Computed values

At the r²SCAN+rVV10 with HSE06 band edges level, the ZnWO4(010)/Ba2ZnAs2(010) heterojunction shows a valence band offset ΔEv (positive if lower in Ba2ZnAs2) of -3.27 eV and a conduction band offset ΔEc (positive if lower in Ba2ZnAs2) of -0.04 eV.

According to r2SCAN meta-GGA, the Sr3Ru–a-HfO2 interface (remark: a learned potential made the glass) has a Φm of the separated electrode of 2.624 eV.

According to r2SCAN meta-GGA, the crystalline W3Zr–a-HfO2 interface, interfacial oxygen 4.5 nm⁻² (remark: a learned potential made the glass; this method failed its lab check) has an effective work function of 3.873 eV.

According to r²SCAN+rVV10, Pd(111) on Ti2N(101) (remark: this method failed its lab check) has a work of interfacial separation per unit area of 4.12 J m-2, a Wad (capped at 2γ_metal) of 3.78 J m-2 and a wetting angle of 0 deg.

At the r²SCAN+rVV10 level, Ni3B(011) on Sr2Si(001) shows a minimum interfacial distance of 2.23 Å and an interface dipole of 2.53 eV.

According to r²SCAN+rVV10 with HSE06 band edges, P42/m La2Pd2O5(100) on P4/ncc Sr3SiO5(100) has a valence band offset ΔEv (positive if lower in Sr3SiO5) of 0.44 eV and a conduction band offset ΔEc (positive if lower in Sr3SiO5) of -2.32 eV.

According to r²SCAN+rVV10 with HSE06 band edges, Pt(001) on BeO(11−20) (wurtzite structure) has an electron Schottky barrier of 5.84 eV.

At the r²SCAN with HSE06 band edges level, ScNi2Ga/β-Ga2O3(100) (remark: this method failed its lab check) shows an electron Schottky barrier of -0.01 eV and a hole Schottky barrier of 4.20 eV.

According to HSE06 with spin–orbit coupling, the InGaP (In content 68.75%)/InAsP (P content 50%) interface (substrate: InP(001)) has a conduction band offset ΔEc (positive if lower in In0.6875Ga0.3125P) of -0.314 eV, a valence band offset ΔEv (positive if lower in InAs0.5P0.5) of -0.181 eV, a calculated bandgap of In0.6875Ga0.3125P of 1.329 eV and a calculated bandgap of InAs0.5P0.5 of 0.834 eV.

At the HSE06 hybrid DFT level, Y substituting for Ti at the Ti(0001)/4H-SiC(0001) interface (3.05 × 10¹⁴ atoms per square centimeter) (remark: the cell has a built-in field; an idealized interface; the same calculation in r2SCAN failed its lab check on Si and Ge) shows a Schottky barrier height for electrons of 1.10 eV and a ΦBp of 2.04 eV.

According to r²SCAN with HSE06 band edges, YS/SiGe(001) (remark: this method failed its lab check) has an electron Schottky barrier of 1.00 eV and a hole Schottky barrier of 0.04 eV.

According to a dielectric-dependent hybrid with spin–orbit coupling, the KTa0.25Nb0.75O3/BiInO3 interface (substrate: BiInO3(001)) (remark: this method failed a lab check: barrier for electrons) has a conduction band offset ΔEc (positive if lower in KTa0.25Nb0.75O3) of 0.944 eV.

At the r²SCAN+rVV10 level, R-3m PdCoO2(01-12) on P21/c As2Se3(010) (remark: this method failed a lab check: work of separation) shows an interface separation energy of 0.69 J m-2.

According to r²SCAN+rVV10, Fm-3m MgO(100) on P-6m2 WC(10-10) (remark: this method missed its lab check) has an out-of-plane static dielectric constant of the film material (bulk value) of 9.38 and a surface-normal component of the film material's bulk electronic dielectric tensor of 3.01.

At the r²SCAN+rVV10 level, AgAlS2(110) on AgGaS2(110), fit 2 shows an interface separation work (W_sep) of 1.31 J m-2, a minimum distance across the interface of 2.25 Å and an interface dipole of 0.09 eV.

According to r2SCAN meta-GGA, Os/CdSe(0001) has an interfacial energy γ of 1.70 J m-2.

At the r²SCAN+rVV10 level, the AgInSe2(103)/CuGaTe2(103) heterojunction, fit 2 (remark: not checked against measurements) shows a valence band offset ΔEv (positive if lower in CuGaTe2) of -0.73 eV and a conduction band offset ΔEc (positive if lower in CuGaTe2) of -1.00 eV.

According to r²SCAN+rVV10 with HSE06 band edges, ErMg(110) on top of SiGe(110) (remark: this method failed a lab check: a barrier's change between two metals on one substrate; 4f levels left out) has an electron Schottky barrier of 0.57 eV and a hole Schottky barrier of 0.44 eV.

At the r2SCAN meta-GGA level, the junction between the AlN layer and the underlying (0001)-oriented GaN shows a valence band offset ΔEv (positive if lower in GaN) of -0.50 eV and a conduction band offset ΔEc (positive if lower in GaN) of 1.51 eV.

According to r²SCAN+rVV10 with HSE06 band edges, SrGa4(101) on top of LaInO3(001) (remark: this method failed a lab check: a barrier's change between two metals on one substrate) has an electron Schottky barrier of 1.20 eV and a hole Schottky barrier of 3.15 eV.

According to r²SCAN+rVV10, MnTe2 in bilayer form has a normal stiffness per unit area of 70.0 GPa/nm, a tangential interface stiffness (Kt) of 22.6 GPa/nm and an interlayer gap d_gap (nucleus to nucleus) of 3.036 Å.

According to r²SCAN+rVV10, F-43m NiMnSb(111) on P42/nmc ZrO2(101) has a minimum interfacial distance of 1.90 Å and an interface dipole of -0.70 eV.

According to r2SCAN meta-GGA, the crystalline NbW–a-Al2O3 interface, interfacial oxygen 2 nm⁻² (remark: a learned potential made the glass; this method failed its lab check) has an effective work function of 4.206 eV.

According to r²SCAN+rVV10, Fm-3m BaSe(100) on F-43m LuNiSb(110) has an interface separation energy of 0.75 J m-2, a minimum interfacial distance of 2.53 Å and an interface dipole of -1.54 eV.